When the reaction Mo(NMe2)4 → Mo(NMe2)3* + NMe2* (with further changes of bonds; Mo(NMe2)4 = tetrakis(dimethylamido)molybdenum) on w-CoO(0001) with a bridging OH density of 5.7 × 10¹⁴ cm⁻² (Co native oxide model) (supercell area of 1.40 nm²) is calculated with r2SCAN+rVV10, the partial charge of the reacting Co atom at the transition state from Bader analysis is 1.22 e, the partial charge of the reacting O atom at the transition state from Bader analysis is -1.26 e, the partial charge of the reacting Mo atom at the transition state from Bader analysis is 2.28 e and the partial charge of the reacting N atom at the transition state from Bader analysis is -1.18 e.
We ran r2SCAN+rVV10 on the reaction HfCl4 → HfCl3* + Cl* at a full inhibitor layer of 3-hexyne (bound by hexyne → C6H9* + ½ H2; 3.4 per nm²), less one molecule per cell, on bare Co(0001) (1.47 nm² cell) and found that its partial charge of the reacting Co atom at the transition state from Bader analysis is 0.09 e, its partial charge of the reacting Hf atom at the transition state from Bader analysis is 2.15 e and its partial charge of the reacting Cl atom at the transition state from Bader analysis is -0.62 e.